First-principles data

Compound  Symmetry  Functional  Remark  Formation energy from the elements [eV/atom]
CSi5  P3m1  LDA  -  0.28
TiCu₄S₄  I4̄2m  optB88-vdW  doubtful: it includes the strain energy of another functional's geometry  -0.73
Ga₂In₄NSb₅  P3m1  MACE-MPA-0 (machine-learned potential)  -  0.03
WMoS₄  P6̄m2  PBE+D3(BJ)  -  -0.98